Simulation summary

r2SCAN+rVV10 gives the etch step (*O)3Si(CH3) + H2O(g) → (*O)2Si(CH3)(OH) + *OH (H2O breaking the Si-O back bond) on amorphous SiO2 with 4.1 Si-CH3 per nm² (at the Si that starts bonded to O at 1.62, O at 1.64, O at 1.67 and C at 1.85 Å, whose 1.62 Å bond breaks, 1.45 nm² cell) (remark: this method missed its lab check on barriers; may include the release of crowding strain; one patch of a glass that a learned potential made; one site of one small amorphous model) an activation barrier (from the adsorbed state) of 1.46 eV, a transition-state energy (relative to the separated reactants) of 1.08 eV and a reverse barrier of 0.82 eV.